First-principles data

AlPSe4 [I-4] by PET-OMAD-S (machine-learned potential) => bulk modulus 19 GPa
ZrSn2S4Se2 [Cm] by HSE06+D3(BJ) => bulk modulus 41 GPa
Ga₇P₄Sb₃ [No. 160] by PBEsol => bulk modulus 66 GPa
MoGaB₄ [No. 71] by PET-OMat-S (machine-learned potential) => bulk modulus 226 GPa
Pd₂AgSn₂ [No. 164] by PET-OMat-S (machine-learned potential) => bulk modulus 92 GPa
CaTlO6Br [P312] by MACE-MPA-0 (machine-learned potential) => bulk modulus 58 GPa
SrLaCo₂N₂ [No. 115] by HSE06 (remark: doubtful: a missing or small moment may come from starting with too little spin, or none) => bulk modulus 127 GPa
Cd₄SSe₂Te [No. 121] by PBEsol => bulk modulus 51 GPa
MgIn2GeN4 [I-42m] by HSE12 => bulk modulus 157 GPa
TiMoSi [No. 46] by PET-MAD-S 1.6 (machine-learned potential) => bulk modulus 168 GPa
V₂MoFe [No. 225] by HSE06 => bulk modulus 249 GPa
FeNiPt8 [P2/m] by PBEsol => bulk modulus 269 GPa
Na₂Au₂Ba₂Te₃Se [No. 1] by PBEsol => bulk modulus 25 GPa
In₂GaAl₂N₅ [No. 119] by PBEsol => bulk modulus 170 GPa
MgIn₅O₈ [No. 216] by PBEsol => bulk modulus 140 GPa
SnGe₄C [No. 156] by HSE06 => bulk modulus 75 GPa